Calculations on the gallium sulfide GaS (space group R-3m) ((0001) plane strained biaxially by -1.2%) with SevenNet-0+D3(BJ) (machine-learned potential) yield a lowest optical phonon at the zone centre (negative if imaginary) of 53.52 cm⁻¹.